First-principles data

La3Nb2Ge2 in P4/mmm / r2SCAN meta-GGA / net moment: 0.0 μB/atom
HfTaN3 in R3c / r2SCAN meta-GGA / density: 11.09 g/cm³ / energy above competing phases: 39 meV/atom / cohesive energy: 7.25 eV/atom
Mg2RuIn2 in Pn-3m / r2SCAN meta-GGA / net moment: 0.0 μB/atom
BaCrMoTe4 in Pnma / r2SCAN meta-GGA / largest atomic moment: 3.30 μB / magnetisation: 0.34 T / lead of parallel spins over the best other order: 7 meV per magnetic atom